Formula; Space group; Case; Theory; Remark; Formation energy [eV/atom]
orthorhombic InCu3SrO4; Ama2; -; SevenNet-l3i5 (machine-learned potential); -; -1.0
triclinic C10H4O2Se4; P-1; -; mBEEF; doubtful: it includes the strain energy of another functional's geometry; -0.1
rhombohedral Pt3Mo; R-3m; -; r2SCAN+rVV10; -; -0.2
Zn2Mg2SSe3; P3m1; -; PBEsol; -; -1.0
trigonal Zn2Hg4Se5Te; P3m1; -; PET-OMat-S (machine-learned potential); -; -0.3
tetragonal neptunium diantimonide; P4/nmm; -; PBEsol; not the ground state; -0.1
cubic AlFeLa2Se6; Fm-3m; -; PBEsol; -; -1.0
Sr2ZrSnO6; C2/m; -; RPA@r2SCAN; -; -3.1
thortveitite-type manganese pyroarsenate; -; spins ferromagnetic; PBEsol; -; -1.3
Ti4N3; Cmmm; -; HSE06; doubtful: it includes the strain energy of another functional's geometry; -1.7
PtRh3Al; Imm2; -; r2SCAN; -; -0.4
orthorhombic SrB2S4; Cccm; -; PET-MAD-S 1.6 (machine-learned potential); -; -1.2
rhombohedral InMg2AgSc4; R-3m; -; r2SCAN; -; -0.3
trigonal Ti2SnTe3Se3; P3m1; -; HSE06+D3(BJ); doubtful: it includes the strain energy of another functional's geometry; -0.7
hexagonal CuZr6P2; P-62m; -; PET-MAD-S 1.6 (machine-learned potential); -; -0.8
TaAu2Cu; P4/mmm; -; LAK; doubtful: it includes the strain energy of another functional's geometry; 0.0